Computed values

| Crystal | Case | Method | Remark | Binding energy of the Ni 2p3/2 photoemission line (zero at the Fermi level, calibrated using one measured line) [eV] |
|---|---|---|---|---|
| pristine NiSi(010) in the Pnma setting with b as the smallest lattice parameter | surface Ni atom (bonded to 4 Si, and to 2 C of the adsorbate; 0.2 Å above the adsorbate-free surface's top heavy atom) beside intact adsorbed pyridine, at a coverage of 0.89/nm² | PBEsol ΔSCF on r²SCAN+rVV10 geometries | its lab check passed, but had no case like this; the thin slab distorts; the surface is metastable, as it has a lower form; its calibration, in a metal, may not carry over | 853.17 |